Calculated properties

| Formula | System | Theory | Remark | Distance between the attacked Si and the N of the molecule [Å] |
|---|---|---|---|---|
| amorphous carbon-doped silicon oxide (SiCOH) with a methyl/Si molar ratio of two thirds (represented by Si27C18O45H54) | reaction Si-CH3 + NH3 → Si-NH2 + CH4 of one molecule with one Si-CH3 bond, product state for one representative 1.84 Å Si–C bond, attacked Si initially coordinated by 3 O and 1 C, leaving C by 3 H and 1 Si at 109°, 110° and 113° to that bond | r²SCAN+rVV10 | the glass is a bond-switching model | 1.69 |